Simulation summary

* monoclinic CdHg<sub>2</sub>C<sub>3</sub>N<sub>6</sub> (C2/m): PBEsol+D3(BJ) (remark: doubtful: it includes the strain energy of another functional's geometry) formation energy 0.33 eV/atom
* tetragonal AgCuAl<sub>2</sub>Se<sub>4</sub> (1 0 0) (I-42m), film thickness 14.0 Å: r²SCAN mean distance to the nearest neighbour 2.389 Å, distance between the film's outermost nuclei 14.43 Å, shortest distance between two atoms 2.209 Å